compound  symmetry  functional  remark  magnetic moment per atom [μB/atom]
scandium niobium oxide ScNb$_{3}$O$_{6}$  P6$_{3}$/mcm  r2SCAN  -  0.00
scheelite-type CsTcO$_{4}$  -  r2SCAN  -  0.00
praseodymium nickel oxide PrNi$_{3}$O$_{6}$  C2  r2SCAN  4f moments left out  0.00
BaZnSn  P4/nmm  r2SCAN  -  0.00
YSc$_{3}$Al$_{8}$ intermetallic  P-4m2  PBE  -  0.00
LaMg$_{2}$Cu intermetallic  Cmcm  r2SCAN  -  0.00
Ti$_{8}$Mo$_{3}$Rh$_{5}$ intermetallic  Pm-3m  r2SCAN  -  0.00
CaMg3CdTe5  R3m  r2SCAN  -  0.00
lithium chromium fluoride LiCr$_{2}$F$_{6}$  P-31c  PBE  -  0.78
LuHfO$_{3}$F  Pc  HSE06  -  0.00
KTaTeO$_{6}$  Imma  r²SCANh  -  0.00
monoclinic MoTe$_{2}$  -  r²SCAN+D4  -  0.00